Simulation summary

Formula, Space group, Case, Method, Remark, Result
interstitial N at the coincidence interface of tetragonal MoSi2(110) with Ru(0001), -, "one solute atom per 1.24 nm², matched at 7:19 surface cells, rotated by 4.2°, Ru strained by 1.6% and 1.3%", RPBE, "the same calculation in r2SCAN missed its lab check; an idealized interface, with no sites tried inside the Ru; the conductor would break within itself first", "Rice-Wang strengthening energy per solute atom (positive = strengthening, negative = embrittling), solute remaining on the Ru surface -1.89 eV"
F_O in a-InGaZnO₄ (cooling rate 3 K/ps), -, mean over sites, HSE06 (relaxed in HSE06), "a learned potential made the glass; not checked against measurements; some sites trap no further electrons; some of its traps are shallow in r2SCAN, and may ionise in a larger cell", E_CBM - E(+/-) -0.69 eV
the reaction Al(Me-amd)Cl* → Al(Me-amd)* + Cl* on Al/Ni-terminated NiAl(110), -, "Me-amd: N,N'-dimethylacetamidinate", RPBE//rev-vdW-DF2, this method puts whole depositions too far uphill, reaction energy at infinite separation of the adsorbed species 0.30 eV
bare TiN(100) surface, -, "H2O adsorbed on a full inhibitor layer of pyridine (bound by pyridine → C5H4N* + ½ H2; 4.5 per nm²), 1.78 nm² cell", RPBE//r2SCAN+rVV10, r2SCAN+rVV10 missed its lab check on layers' densities and losses, non-dissociative adsorption energy (negative if bound) -0.06 eV
gas-phase bond cleavage in GeH₂Br⁻ yielding GeHBr + H⁻, -, -, ωB97M-V//ωB97X-D3(BJ), not checked against measurements, dissociation energy at 0 K 3.52 eV
clean W(110), -, "reaction WF6 → WF5* + F* (dissociative adsorption), 1.13 nm² cell", transition-state theory on RPBE//r2SCAN+rVV10, r2SCAN+rVV10 missed its lab check on barriers; a barrierless path may exist, log10 of the rate constant in s⁻¹ from the adsorbed state at 100 °C 10.3; log10 of the rate constant in s⁻¹ from the adsorbed state at 200 °C 10.7; log10 of the rate constant in s⁻¹ from the adsorbed state at 300 °C 11.0; log10 of the rate constant in s⁻¹ from the adsorbed state at 400 °C 11.2
gaseous VI3, -, name: vanadium triiodide, ωB97M-V//ωB97X-D3(BJ), -, ground-state 2S + 1 value 3
Co(0001) with 7.1×10¹⁴ cm⁻² Cl adsorbed on the terrace, -, "etch step *CoCl + *Cl → CoCl2(g) (the Co is an adatom, and takes Cl from the terrace), 0.84 nm² cell", rev-vdW-DF2//r2SCAN+rVV10, not checked against measurements, activation energy Ea 0.09 eV
gaseous Bi(SiMe3)3, -, -, PBE0-D3(BJ), -, molecular dipole moment 0.95 D; highest occupied molecular orbital (HOMO) energy -5.99 eV; theoretical ε_LUMO − ε_HOMO 5.61 eV; E_ZPE 879.0 kJ/mol; S⦵(298 K) 698 J/(mol K); harmonic vibrational frequency of the most intense IR band 840 cm⁻¹
gas-phase dissociative ionization e⁻ + InMe2 → InMe⁺ + CH3 + 2 e⁻, -, -, CCSD(T)//ωB97X-D3(BJ), not checked against measurements, thermochemical threshold Eth(0 K) 8.45 eV
hcp Ru(0001) / about 5 Å of melt-quenched TaN / hcp Ru(0001) junction, -, "mean of 3 small samples, listed from the bottom up, close-packed rows parallel", r2SCAN + Landauer transport, this method missed its lab check on sharp joins of pure metals; a learned potential made the glass, RA product 2.58 fΩ m²
antipolar orthorhombic (Pbca) HfO2 with Y on 3.12% of the cation sites and Nb on 3.12% of the cation sites, -, "stress-free, one quasi-random Hf30YNbO64 cell", DFT-r2SCAN, not checked against measurements, shortest edge length of the pseudo-cubic unit cell 5.012 Å; median of the three pseudocubic lattice parameters 5.069 Å; longest cell edge in the pseudocubic setting 5.233 Å
gaseous RhCp(C2H4)(CO)⁻, -, "doublet, anion of: carbonyl(cyclopentadienyl)(ethylene)rhodium", ωB97X-D3(BJ), -, length of the shortest bond between central Rh and ligand C 1.869 Å; center-to-ligand d_max(Rh–C) 2.545 Å; C-Rh-C2H4 angle 92 degrees; C–Rh–Cp(centroid) angle 136 degrees; C2H4-Rh-Cp angle 132 degrees
Al, Fm-3m, "cleavage through a sheet of Se on Al sites in the (111) plane, 3.63 Se per nm² or 1 per 4 primitive cells of the plane, neutral cell, cut between atomic planes 2.30 Å apart", PBEsol on rescaled r2SCAN geometries, not checked against measurements, relaxed W_sep (total for the two surfaces) 1.112 J/m2
breaking of the Si-N bond by HF₂⁻(aq) in SiN_x modeled as the cluster Si(NH₂)(OH)₂-NHSiH₃, -, "3 further explicit waters, etchant at 1 mol/L, associative path", ωB97M-V/SMD//B3LYP-D4, this method missed its lab check, "electronic energy of the reactant complex relative to the isolated reactants -65.8 kJ/mol; ΔE‡_el (separated reactants → TS1, Si-F bond formation) -52.3 kJ/mol; electronic energy of adduct IM1 with respect to the separated reactants -111.5 kJ/mol; electronic energy of TS2 (H transfer) relative to the separated reactants -47.2 kJ/mol; electronic energy of the second intermediate (adduct) relative to the isolated reactants -50.3 kJ/mol; TS3 electronic energy (H transfer, vs. free reactants) -46.7 kJ/mol"
the reaction SiF4* → SiF3* + F* on Co/Si-terminated CoSi(100), -, -, harmonic transition-state theory on RPBE//rev-vdW-DF2, DFT didn't follow the whole path, "log10 of the reverse rate constant in s⁻¹ at 300 °C, per site at unit coverages -1.8; log10 of the reactive sticking coefficient at 300 °C -14.3"